Calculated properties

| formula | symmetry | method | powder SHG coefficient [pm/V] | max. d_SHG (all polarizations parallel) [pm/V] | Miller's ratio [pm/V] |
|---|---|---|---|---|---|
| RuAsP | Pmn21 | r²SCAN | 45.8 | 68.9 | 0.008 |
| Cd2SeS | I-42d | r²SCAN | 19.1 | 26.1 | 0.153 |
| SiC | P63mc | r²SCAN | 5.98 | 10.0 | 0.034 |
| Mo3Ag2Te3O16 | C2 | r²SCAN | 5.06 | 8.62 | 0.092 |
| C6H8BKN4 | Cmc21 | r²SCAN | 0.23 | 0.55 | 0.059 |
| TiRhSn intermetallic | Cm | r²SCAN | 203 | 367 | 0.015 |
| langasite-type TaGa3Sr3Si2O14 | - | r²SCAN | 0.55 | 0.79 | 0.050 |
| MgCu2SiSe2S2 | Fmm2 | r²SCAN | 6.12 | 10.1 | 0.035 |
| Ba3GeO4 | Pmn21 | r²SCAN | 1.70 | 2.69 | 0.054 |
| In3SiF7 | Cm | r²SCAN | 8.17 | 13.3 | 0.350 |
| Mg(IO3)2 | P21 | r²SCAN | 8.19 | 10.1 | 0.558 |
| AuCN | P6mm | r²SCAN | 12.6 | 14.8 | 0.086 |